When HfSn [P213] is calculated with DFT (PBEsol), the formation energy per atom is -0.34 eV atom⁻¹.

We ran DFT (r2SCAN) on GaZnSe₂ [#156] and found that its electronic contribution to the dielectric constant from r2SCAN is 6.55.

When AlBeCoLi [#99] is calculated with DFT (r2SCAN), the calculated density is 3.59 g/cm³, the energy relative to the most stable decomposition products is 140 meV atom⁻¹, the E_coh is 3.61 eV atom⁻¹ and the total density of states (TDOS) at EF is 0.24 per eV per atom.

When Li₂GeN₂ [#122] is calculated with r2SCAN+rVV10, the calculated density is 3.84 g/cm³ and the E_coh is 3.99 eV atom⁻¹.

When Tl₅Cs₃ [#15] is calculated with r2SCAN, from the Fermi surface, the ⟨ħω_p⟩ is 1.25 eV.

When AlHgLi₂ [#216] is calculated with DFT (PBEsol), the phonon-limited resistivity along the most conductive direction at 300 K is 7.06 micro-ohm cm, the ratio of the resistivity along the least conductive direction to that along the most conductive is 1.00, the resistivity due to phonon scattering at 77 K, calculated with Ziman's formula is 0.97 micro-ohm cm, the phonon-limited (1/ρ)(dρ/dT) at T = 300 K is 0.39 % per K, the electron momentum relaxation time at 300 K (Drude model) is 14.1 fs and the unscreened plasma energy ħω_p calculated with the PBEsol functional is 7.00 eV.

When TlAgCdSe2 [P3m1] is calculated with r2SCAN+rVV10, the V/N is 26.6 Å³ per atom.

When antiperovskite TlTi₃C is calculated with DFT (PBEsol), the formation energy per atom is -0.53 eV atom⁻¹.

We ran DFT (r2SCAN) on RhRuZr₂ [#225] and found that its calculated density is 9.18 g/cm³, its E_coh is 6.52 eV atom⁻¹ and its total density of states (TDOS) at EF is 0.789 per eV per atom.

When Zn₂CuCa₂P₃ [#194] is calculated with r2SCAN+rVV10, the energy relative to the most stable decomposition products is -1 meV atom⁻¹.

We ran DFT (r2SCAN) on Nb3GaB4 [R-3m] and found that its formation energy per atom is -0.68 eV atom⁻¹.

When InZnRh₂ [#225] is calculated with DFT (r2SCAN), the minimum over directions of the r2SCAN phonon-limited resistivity ρ at 300 K is 3.60 micro-ohm cm, the resistivity anisotropy ρ_max/ρ_min (r2SCAN) is 1, the phonon contribution to the resistivity at 77 K (Ziman formula, r2SCAN meta-GGA) is 0.61 micro-ohm cm, the temperature coefficient of the phonon-limited resistivity at 300 K in r2SCAN is 0.356 % per K, the electron momentum relaxation time at 300 K (Drude model) is 42.6 fs and the plasma energy ħω_p (r2SCAN) is 5.65 eV.

We ran r2SCAN+rVV10 on HgAsO₃ [#162] and found that its formation energy per atom is -1.09 eV atom⁻¹.

We ran DFT (r2SCAN) on Dion–Jacobson rubidium lanthanum tantalate and found that its calculated density is 6.87 g/cm³, its energy relative to the most stable decomposition products is 14 meV atom⁻¹ and its E_coh is 6.88 eV atom⁻¹.

We ran rev-vdW-DF2 on KAs₄O₆I [#191] and found that its net spin moment is 0.00 Bohr magnetons per atom.

When OsBa₂N₄ [#11] (temperature: 300) is calculated with DFT (r2SCAN), the lattice thermal conductivity along the most conductive direction at 300 K (BTE, r2SCAN) is 1.21 W/mK, the 300 K lattice thermal conductivity (LTC) in the lowest-κ direction from r2SCAN Boltzmann transport calculations is 0.85 W/mK, the κL,max/κL,min at 300 K (r2SCAN, BTE) is 1.43, the directionally averaged lattice thermal conductivity κl at 300 K for a monoisotopic composition (Peierls–Boltzmann equation, r2SCAN) is 1.08 W/mK, the mean fractional phonon linewidth ⟨Γ/ω⟩ at T = 300 K from r²SCAN is 4.5 % and the off-diagonal share of κ_lat at 300 K with the r2SCAN meta-GGA is 15 %.